Computed values

rev-vdW-DF2//r²SCAN+rVV10 predicts that the reaction AlMe3 → AlMe2* + Me* (AlMe3 = trimethylaluminium) at a full inhibitor layer of acetic acid (bound by AcOH → C2H3O2* + ½ H2; 7.4 per nm²) on clean (110) facet of W (1.48 nm² cell) (remark: not checked against measurements; from a constrained structure, not a true saddle) has an ETS relative to the separated reactants of 4.83 eV and a ΔE‡ (from the adsorbed state) of 5.90 eV. r²SCAN+rVV10 gives the reaction O-H* + Ru(dmbd)(CO)3 → O-Ru(CO)3(dmbd·H)* (Ru(dmbd)(CO)3 = tricarbonyl(2,3-dimethylbutadiene)ruthenium) at a full inhibitor layer of trimethoxy(propyl)silane (bound by Si(nPr)(OMe)3 + H* → SiC5H13O2* + CH4O; 2.8 per nm²) on amorphous SiO2 with 4.1 OH per nm² (1.45 nm² cell) (remark: not checked against measurements; from a constrained structure, not a true saddle; one patch of a glass that a learned potential made; the slab has a lower form) an ETS relative to the separated reactants of 4.66 eV and a ΔE‡ (from the adsorbed state) of 5.26 eV. r²SCAN+rVV10 gives the reaction RuO4 → RuO2* + O* + O* (in which further bonds part too) on TiN(100) (clean surface) (1.16 nm² cell) (remark: this method missed its lab check on barriers; a higher saddle may lie on the way; other bonds change too) an ETS relative to the separated reactants of -6.99 eV. HSE06-D3(BJ)//r²SCAN+rVV10 predicts that the reaction HfCp(NMe2)3 → Hf(C5H5)(NMe2)2* + NMe2* (dissociative adsorption) on bare monoclinic HfO2(-111) (1.31 nm² cell) (remark: r2SCAN+rVV10 missed its lab check on barriers; a higher saddle may lie on the way; the saddle covers only a later part of the step; the saddle may be that of another motion) has an ETS relative to separated reactants of -2.31 eV and an activation energy for the back reaction of 0.84 eV. HSE06-D3(BJ)//r²SCAN+rVV10 gives the reaction O-[C3H9Si]* + MoCl5 → O-MoCl4* + [C3H9Si]Cl at a full inhibitor layer of (dimethylamino)trimethylsilane (bound by SiMe3(NMe2) + H* → SiC3H9* + C2H7N; 2.5 per nm²), less one molecule per cell, on amorphous Si2N2O with 1.7 NH2, 3.4 OH and 3.4 NH per nm² (1.18 nm² cell) (remark: not checked against measurements; its edge-sharing tetrahedra may be unusually reactive; one patch of a glass that a learned potential made; the slab has a lower form) an ETS relative to the separated reactants of 1.42 eV and an overall energy change of reaction from isolated reactants to isolated products of -0.02 eV. HSE06-D3(BJ)//r²SCAN+rVV10 predicts that the reaction [C2H3O2]* + Ru(tmm)(CO)3 → [C2H3O2]Ru(tmm)(CO)2* + CO (Ru(tmm)(CO)3 = tricarbonyl(trimethylenemethane)ruthenium) at a full inhibitor layer of acetic acid (bound by AcOH + OH* → C2H3O2* + H2O; 4.5 per nm²), less one molecule per cell, on hydroxylated m-ZrO2(-111) slab carrying 4.5 bridging OH per nm² (1.33 nm² cell) (remark: not checked against measurements; an unconfirmed saddle) has an ETS relative to the separated reactants of 1.14 eV and a ΔE‡ (from the adsorbed state) of 2.15 eV. r²SCAN+rVV10 gives the reaction [C4H9S]* + MoO2Cl2 → Cl* + [C4H9S]MoO2Cl at a full inhibitor layer of butanethiol (bound by BuSH → C4H9S* + ½ H2; 6.1 per nm²), less one molecule per cell, on clean (111) facet of Cu (1.48 nm² cell) (remark: not checked against measurements; the top may be a constrained point on the way into the layer) an ETS relative to the separated reactants of -0.72 eV. r²SCAN+rVV10 gives the reaction MoO2Br2 → MoO2Br* + Br* at a full inhibitor layer of acetic acid (bound by AcOH → C2H3O* + O* + ½ H2; 3.9 per nm²), less one molecule per cell, on clean (110) facet of Mo (1.54 nm² cell) (remark: not checked against measurements; an unconfirmed saddle) an ETS relative to the separated reactants of -2.53 eV and a ΔE‡ (from the adsorbed state) of 0.59 eV. r²SCAN+rVV10 gives the reaction [C2H3O2]* + AlMe2(OiPr) → Me* + [C2H3O2]AlMe(OiPr)* (AlMe2(OiPr) = isopropoxodimethylaluminium) at a full inhibitor layer of acetic acid (bound by AcOH + OH* → C2H3O2* + H2O; 5.4 per nm²) on amorphous Al2O3 with 7.2 OH per nm² (1.11 nm² cell) (remark: not checked against measurements; one patch of a glass that a learned potential made; the reference layer relaxed to a lower form; the slab has a lower form) an ETS relative to the separated reactants of 0.68 eV, a ΔE‡ (from the adsorbed state) of 2.20 eV and a reaction energy to the adsorbed products, relative to the separated reactants of 0.11 eV. optB88-vdW//r²SCAN+rVV10 gives the reaction Hf(NMe2)4 → Hf(NMe2)3* + NMe2* (Hf(NMe2)4 = tetrakis(dimethylamido)hafnium) at a full inhibitor layer of N,N-dimethylaniline (bound by PhNMe2 → C8H10N* + ½ H2; 1.9 per nm²) on bare Ru(0001) (1.57 nm² cell) (remark: not checked against measurements; from a constrained structure, not a true saddle; the inhibitors move aside, over an unknown barrier) an ETS relative to the separated reactants of 1.40 eV, a ΔE‡ (from the adsorbed state) of 2.46 eV and a TS energy on the inhibited surface relative to that on the uninhibited surface, each at its best site of 3.96 eV. r²SCAN on r²SCAN+rVV10 geometries predicts that the reaction Al-N + H2 → Al-H + H-N of one molecule with one Al-N bond in amorphous AlN (at one 1.9 Å bond picked as typical, with the attacked Al bonded to 4 N, and the leaving N to 4 Al at angles of 112°, 116° and 121° to the bond) (remark: barely checked against measurements; a learned potential made the glass; probably about 0.2 eV too low, to judge by coupled cluster on molecules; the search is unsure in glasses with a metal; the attacked bond doesn't fully break) has a reaction barrier measured from the free molecule and the empty glass of 2.47 eV and an energy barrier relative to the most stable pre-reaction complex at the bond of 1.18 eV. HSE06-D3(BJ)//r²SCAN+rVV10 predicts that the reaction [C4H10O3Si]H* + HfCp(NMe2)3 → [C4H10O3Si]Hf(C5H5)(NMe2)2* + HNMe2 (HfCp(NMe2)3 = (cyclopentadienyl)tris(dimethylamido)hafnium) at a full inhibitor layer of butyltrihydroxysilane (bound by Si(nBu)(OH)3 + NH2* → SiC4H11O3* + NH3; 3.4 per nm²) on amorphous Si3N4 with 4.3 NH2 and 4.3 NH per 100 Å² of surface (1.16 nm² cell) (remark: not checked against measurements; an unconfirmed saddle; its edge-sharing tetrahedra may be unusually reactive; one patch of a glass that a learned potential made; the slab has a lower form) has an ETS relative to the separated reactants of 0.09 eV and a ΔE‡ (from the adsorbed state) of 0.79 eV. HSE06-D3(BJ)//r²SCAN+rVV10 gives the reaction O-H* + Ru(tmm)(CO)3 → O-Ru(CO)3(tmm·H)* (Ru(tmm)(CO)3 = tricarbonyl(trimethylenemethane)ruthenium) at a full inhibitor layer of bis(dimethylamino)dimethylsilane (bound by SiMe2(NMe2)2 + H* → SiC4H12N* + C2H7N; 2.0 per nm²), less one molecule per cell, on non-crystalline TiO2 with 4.1 surface OH groups per square nanometer (1.46 nm² cell) (remark: not checked against measurements; one patch of a glass that a learned potential made) an ETS relative to the separated reactants of 0.40 eV, a ΔE‡ (from the adsorbed state) of 1.29 eV, a TS energy on the inhibited surface relative to that on the uninhibited surface, each at its best site of 0.18 eV and a reaction energy to the adsorbed products, relative to the separated reactants of -0.78 eV. rev-vdW-DF2 on r²SCAN+rVV10 geometries gives the reaction Hf-N + H2O → Hf-OH + H-N of one molecule with one Hf-N bond in amorphous Hf2Si2O5N2 (at one 2.12 Å bond picked as typical, with the attacked Hf bonded to 3 O and 2 N, and the leaving N to 1 Si and 2 Hf at angles of 99° and 135° to the bond) (remark: barely checked against measurements; a learned potential made the glass; probably about 0.2 eV too low, to judge by coupled cluster on molecules; the search is unsure in glasses with a metal; the attacked bond doesn't fully break) a reaction barrier measured from the free molecule and the empty glass of 0.82 eV and an energy barrier relative to the most stable pre-reaction complex at the bond of 0.42 eV. r²SCAN+rVV10 predicts that the reaction Ga-O + H2O → Ga-OH + H-O of one molecule with one Ga-O bond in amorphous Ga2O3 (at one 1.89 Å bond picked for a low transition state, with the attacked Ga bonded to 5 O, and the leaving O to 3 Ga at angles of 103° and 118° to the bond) (remark: barely checked against measurements; a learned potential made the glass; probably about 0.2 eV too low, to judge by coupled cluster on molecules; the search is unsure in glasses with a metal) has a reaction barrier measured from the free molecule and the empty glass of -0.65 eV. r²SCAN on r²SCAN+rVV10 geometries gives the reaction Si-N + HF → Si-F + H-N of one molecule with one Si-N bond in silicon-rich hydrogenated amorphous silicon nitride (SiN:H) with 13% H (modelled as Si52N56H16) (at one 1.71 Å bond picked as typical, with the attacked Si bonded to 1 H and 3 N, and the leaving N to 3 Si at angles of 115° and 118° to the bond) (remark: barely checked against measurements; the glass is a bond-switching model; probably about 0.2 eV too low, to judge by coupled cluster on molecules; the attacked bond doesn't fully break) a reaction barrier measured from the free molecule and the empty glass of 1.14 eV and an energy barrier relative to the most stable pre-reaction complex at the bond of 1.05 eV. optB88-vdW//r²SCAN+rVV10 predicts that the reaction WF6 → WF5* + F* (with further changes of bonds) on disordered RuO2 layer on Ru(0001), with 3.8 OH per nm² (a model of ruthenium's native oxide) (1.57 nm² cell) (remark: r2SCAN+rVV10 missed its lab check on barriers; its electronic state is in doubt; one patch of a glass that a learned potential made) has an ETS relative to the separated reactants of -0.48 eV. rev-vdW-DF2 on r²SCAN+rVV10 geometries gives the reaction Si-CH3 + HCl → Si-Cl + CH4 of one molecule with one Si-CH3 bond in amorphous hydrogenated silicon carbonitride (a-SiCN:H) containing 39 at.% hydrogen (Si36N22C28H54 model) (at one 1.87 Å bond picked for a low transition state, with the attacked Si bonded to 1 N and 3 C, and the leaving C to 3 H and 1 Si at angles of 111°, 111° and 112° to the bond) (remark: barely checked against measurements; the glass is a bond-switching model; probably about 0.2 eV too low, to judge by coupled cluster on molecules; the highest of 2 saddles; a higher saddle may lie on the way) a reaction barrier measured from the free molecule and the empty glass of 0.58 eV and an energy barrier relative to the most stable pre-reaction complex at the bond of 0.83 eV. rev-vdW-DF2//r²SCAN+rVV10 predicts that the reaction O-H* + Ru(tmm)(CO)3 → O-Ru(CO)3(tmm·H)* (Ru(tmm)(CO)3 = tricarbonyl(trimethylenemethane)ruthenium) at a full inhibitor layer of aniline (bound by aniline + OH* → C6H6N* + H2O; 4.2 per nm²) on Cu2O(100) with 5.6×10¹⁴ cm⁻² bridging OH (copper native oxide model) (1.43 nm² cell) (remark: not checked against measurements; from a constrained structure, not a true saddle) has an ETS relative to the separated reactants of 3.86 eV, a ΔE‡ (from the adsorbed state) of 4.30 eV and a TS energy on the inhibited surface relative to that on the uninhibited surface, each at its best site of 3.47 eV. HSE06-D3(BJ)//r²SCAN+rVV10 gives the reaction O-H* + HfCl4 → O-HfCl3* + HCl at a full inhibitor layer of acetic acid (bound by AcOH + OH* → C2H3O2* + H2O; 5.7 per nm²), less one molecule per cell, on wurtzite CoO(0001) with 5.7 bridging OH per nm² (a model of cobalt's native oxide) (1.40 nm² cell) (remark: not checked against measurements; from a constrained structure, not a true saddle; the products lie above the transition state) an ETS relative to the separated reactants of -1.31 eV and a TS energy on the inhibited surface relative to that on the uninhibited surface, each at its best site of 1.40 eV. r²SCAN on r²SCAN+rVV10 geometries gives the reaction Si-O + HBr → Si-Br + H-O of one molecule with one Si-O bond in organosilicate glass (SiCOH) with CH3/Si = 1 (Si22C22O33H66 model) (at one 1.63 Å bond picked as typical, with the attacked Si bonded to 3 O and 1 C, and the leaving O to 2 Si at an angle of 133° to the bond) (remark: barely checked against measurements; the glass is a bond-switching model; probably about 0.2 eV too low, to judge by coupled cluster on molecules) a reaction barrier measured from the free molecule and the empty glass of 1.53 eV and an energy barrier relative to the most stable pre-reaction complex at the bond of 1.20 eV. r²SCAN on r²SCAN+rVV10 geometries gives the reaction Zn-O + H2O → Zn-OH + H-O of one molecule with one Zn-O bond in non-crystalline Zn2SiO4 (at one 1.93 Å bond picked for a low transition state, with the attacked Zn bonded to 4 O, and the leaving O to 1 Si and 2 Zn at angles of 107° and 117° to the bond) (remark: barely checked against measurements; a learned potential made the glass; other bonds change too; probably about 0.2 eV too low, to judge by coupled cluster on molecules; the search is unsure in glasses with a metal; the attacked bond doesn't fully break) a reaction barrier measured from the free molecule and the empty glass of -0.59 eV.